Computed values

Task: estimate the HSE result for low-density a-InGaZnO4 (5.24 g/cm³) with interstitial O (at a site where it rests at charge 0 as a peroxide ion, with O bonded to Zn at 1.96 Å, Zn at 2.10 Å, In at 2.23 Å, and O bonded to Zn at 2.01 Å, In at 2.32 Å, Fermi level at the conduction band minimum, against ½O2) (remark: a learned potential made the glass; not checked against measurements, and a related check on crystals missed; a single hole may be bound too weakly; one site in one model).
Answer: formation energy at charge -1 0.25 eV